DFT results

Crystal, Case, Functional, Remark, Mean length of the stretching bonds [Å]
(101)-oriented alpha-cristobalite SiO2 with 4.9 Q3 Si-OH surface sites per nm², "band of the O-H stretch of hydrogen-bonded OH bonded to Si (the higher in wavenumber of 2 such; one mode per cell) at the reacting site after the step Ge-O-H* + HfCl4 → Ge-O-HfCl3* + HCl (earlier: GeCl4 binds at O-H and loses Cl as HCl, then H2O replaces the grafted group's Cl with OH, releasing HCl (three times)), 1.6 nm² cell", rev-vdW-DF2, the product may have lower forms, 0.988